DFT results

Within DFT (r2SCAN), the (10-10) facet of trigonal Ni<sub>2</sub>RhTe<sub>6</sub> (P-31m, trigonal) (17.5 Å thick) is found to have a mean distance to the nearest neighbour of 2.522 Å, a distance between the film's outermost nuclei of 15.33 Å and a shortest distance between two atoms of 2.444 Å.
Within DFT (r2SCAN), the (110) facet of cubic SnNiPtSc (F-43m, cubic) (4.5 Å thick) is found to have a mean distance to the nearest neighbour of 2.567 Å, a distance between the film's outermost nuclei of 2.467 Å and a shortest distance between two atoms of 2.454 Å.
Within hybrid DFT (HSE06), the (110) surface of Cd2Mn3O8 (C2/m) (10.0 Å film) (remark: not the ground state) is found to have a mean distance to the nearest neighbour of 1.882 Å, a distance between the film's outermost nuclei of 8.933 Å and a shortest distance between two atoms of 1.685 Å.
The (100) facet of orthorhombic Ge<sub>2</sub>Si<sub>2</sub>C (Imm2, orthorhombic) (5.4 Å thick) was studied in DFT (r2SCAN), where its mean distance to the nearest neighbour equals 2.079 Å and its shortest distance between two atoms equals 1.458 Å.
Within hybrid DFT (HSE06), the (100) facet of tetragonal ordered In<sub>0.6</sub>Al<sub>0.4</sub>As<sub>0.2</sub>Sb<sub>0.8</sub> (I-4m2, tetragonal) (6.7 Å thick) is found to have a mean distance to the nearest neighbour of 2.689 Å, a distance between the film's outermost nuclei of 5.184 Å and a shortest distance between two atoms of 2.455 Å.
The (110) facet of cubic CrW (Pm-3m, cubic) (6.4 Å thick) was studied in DFT (r2SCAN), where its mean distance to the nearest neighbour equals 2.549 Å, its distance between the film's outermost nuclei equals 4.173 Å and its shortest distance between two atoms equals 2.525 Å.
Within DFT (r2SCAN), the (010) facet of monoclinic ZnSnO<sub>2</sub> (Pm, monoclinic) (11.9 Å thick) is found to have a mean distance to the nearest neighbour of 1.992 Å, a distance between the film's outermost nuclei of 10.44 Å and a shortest distance between two atoms of 1.883 Å.
The (001) facet of orthorhombic Mo<sub>5</sub>Nb<sub>6</sub>Ge (Immm, orthorhombic) (6.8 Å thick) was studied in DFT (r2SCAN), where its mean distance to the nearest neighbour equals 2.719 Å, its distance between the film's outermost nuclei equals 4.524 Å and its shortest distance between two atoms equals 2.648 Å.
Within DFT (r2SCAN), the (110) facet of monoclinic RhNb (P2<sub>1</sub>/m, monoclinic) (9.5 Å thick) is found to have a mean distance to the nearest neighbour of 2.575 Å, a distance between the film's outermost nuclei of 7.874 Å and a shortest distance between two atoms of 2.512 Å.
Within r²SCAN+D3(BJ), a sheet of In4S3Se3 (Pm) (1 layer) is found to have a mean distance to the nearest neighbour of 2.561 Å, a height between the outermost atoms of 11.77 Å, a lattice constant a of 3.864 Å and a lattice constant b of 9.586 Å.
Within DFT (r2SCAN), the (100) facet of tetragonal Au<sub>2</sub>ScY<sub>2</sub> (P4/mbm, tetragonal) (11.9 Å thick) is found to have a mean distance to the nearest neighbour of 2.909 Å, a distance between the film's outermost nuclei of 10.55 Å and a shortest distance between two atoms of 2.833 Å.
Within hybrid DFT (HSE06), the (100) surface of RbAgI2 (I-4m2) (6.7 Å film) (remark: doubtful: the cell's symmetry or starting geometry may have kept it from a lower structure) is found to have a mean distance to the nearest neighbour of 2.989 Å, a distance between the film's outermost nuclei of 5.182 Å and a shortest distance between two atoms of 2.678 Å.
Within DFT (r2SCAN), the (110) surface of MgY3Pd2CuAl2 (Amm2) (5.7 Å film) is found to have a mean distance to the nearest neighbour of 2.649 Å, a distance between the film's outermost nuclei of 4.924 Å and a shortest distance between two atoms of 2.463 Å.
Within DFT (r2SCAN), the (001) surface of Ti2CuAl (P21/m) (22.5 Å film) is found to have a mean distance to the nearest neighbour of 2.626 Å, a distance between the film's outermost nuclei of 20.47 Å and a shortest distance between two atoms of 2.512 Å.
The (100) surface of Ta2SnSe4 (Imm2) (3.4 Å film) was studied in DFT (r2SCAN), where its mean distance to the nearest neighbour equals 2.583 Å, its distance between the film's outermost nuclei equals 2.089 Å and its shortest distance between two atoms equals 2.531 Å.
The (11-20) facet of trigonal GaZn<sub>2</sub>Sc<sub>3</sub> (P-3m1, trigonal) (4.7 Å thick) was studied in DFT (r2SCAN), where its mean distance to the nearest neighbour equals 2.827 Å, its distance between the film's outermost nuclei equals 2.638 Å and its shortest distance between two atoms equals 2.807 Å.
Within DFT (r2SCAN), the (110) facet of orthorhombic Ag<sub>2</sub>AuPt (Pmm2, orthorhombic) (9.2 Å thick) is found to have a mean distance to the nearest neighbour of 2.799 Å, a distance between the film's outermost nuclei of 7.205 Å and a shortest distance between two atoms of 2.711 Å.
Within DFT (r2SCAN), the (001) facet of monoclinic Al<sub>2</sub>Zn<sub>2</sub>Au<sub>5</sub> (C2/m, monoclinic) (15.5 Å thick) is found to have a mean distance to the nearest neighbour of 2.586 Å, a distance between the film's outermost nuclei of 13.66 Å and a shortest distance between two atoms of 2.510 Å.
The (110) surface of PaO2 (Fm-3m) (5.7 Å film) was studied in DFT (r2SCAN), where its mean distance to the nearest neighbour equals 2.289 Å, its distance between the film's outermost nuclei equals 3.726 Å and its shortest distance between two atoms equals 2.252 Å.
The (110) facet of orthorhombic Y<sub>3</sub>CTe (Cmcm, orthorhombic) (14.6 Å thick) was studied in DFT (r2SCAN), where its mean distance to the nearest neighbour equals 2.562 Å, its distance between the film's outermost nuclei equals 13.56 Å and its shortest distance between two atoms equals 2.240 Å.
The (11-20) surface of Th2N2Se (P-3m1) (6.0 Å film) was studied in hybrid DFT (HSE06), where its mean distance to the nearest neighbour equals 2.420 Å, its distance between the film's outermost nuclei equals 4.312 Å and its shortest distance between two atoms equals 2.213 Å.
The (010) facet of monoclinic KO<sub>3</sub>I (P2<sub>1</sub>/m, monoclinic) (9.6 Å thick) was studied in DFT (PBEsol), where its mean distance to the nearest neighbour equals 1.988 Å, its distance between the film's outermost nuclei equals 8.563 Å and its shortest distance between two atoms equals 1.795 Å.
The (100) facet of orthorhombic CrV<sub>5</sub> (Cmmm, orthorhombic) (4.1 Å thick) was studied in DFT (r2SCAN), where its mean distance to the nearest neighbour equals 2.309 Å, its distance between the film's outermost nuclei equals 2.204 Å and its shortest distance between two atoms equals 2.197 Å.
Within DFT (r2SCAN), the (110) facet of tetragonal ScY<sub>2</sub>Mg (P4mm, tetragonal) (12.4 Å thick) is found to have a mean distance to the nearest neighbour of 3.159 Å, a distance between the film's outermost nuclei of 10.35 Å and a shortest distance between two atoms of 2.988 Å.
The (0001) surface of YPt2Pd3 (R-3m) (14.0 Å film) was studied in DFT (r2SCAN), where its mean distance to the nearest neighbour equals 2.794 Å, its distance between the film's outermost nuclei equals 12.09 Å and its shortest distance between two atoms equals 2.774 Å.
Within DFT (r2SCAN), the (001) surface of Ti3Nb2C4 (C2/m) (13.1 Å film) is found to have a mean distance to the nearest neighbour of 2.092 Å, a distance between the film's outermost nuclei of 11.52 Å and a shortest distance between two atoms of 2.032 Å.
The (010) surface of TaRh6Pt5 (Cmmm) (5.8 Å film) was studied in DFT (r2SCAN), where its mean distance to the nearest neighbour equals 2.668 Å, its distance between the film's outermost nuclei equals 3.700 Å and its shortest distance between two atoms equals 2.659 Å.
The (0001) facet of trigonal In<sub>2</sub>Hf<sub>6</sub>N (P-3m1, trigonal) (10.2 Å thick) was studied in DFT (r2SCAN), where its mean distance to the nearest neighbour equals 2.418 Å, its distance between the film's outermost nuclei equals 7.994 Å and its shortest distance between two atoms equals 2.202 Å.
A (100)-oriented film of Ru<sub>5</sub>Nb<sub>3</sub>Ti<sub>2</sub> (approximately 13 Å thick, {211} in cubic notation, with nickel replacing the outermost ruthenium) was studied in DFT (PBEsol), where its mean distance to the nearest neighbour equals 2.554 Å, its height between the outermost atoms equals 11.15 Å and its distance from a replaced site to the nearest atom of the rest of the film equals 2.367 Å.
Within hybrid DFT (HSE06), the (010) facet of monoclinic CdCu<sub>2</sub>GeS<sub>3</sub>Se (Cm, monoclinic) (11.7 Å thick) is found to have a mean distance to the nearest neighbour of 2.279 Å, a distance between the film's outermost nuclei of 11.84 Å and a shortest distance between two atoms of 2.134 Å.
The (010) facet of monoclinic ordered Sn<sub>0.4</sub>Ge<sub>0.6</sub>S<sub>0.4</sub>Se<sub>0.6</sub> (Cm, monoclinic) (4.0 Å thick) was studied in DFT (PBEsol), where its mean distance to the nearest neighbour equals 2.536 Å, its distance between the film's outermost nuclei equals 2.348 Å and its shortest distance between two atoms equals 2.407 Å.
The (10-10) facet of hexagonal RuLaMg (P-62m, hexagonal) (18.8 Å thick) was studied in DFT (r2SCAN), where its mean distance to the nearest neighbour equals 2.662 Å, its distance between the film's outermost nuclei equals 18.19 Å and its shortest distance between two atoms equals 2.284 Å.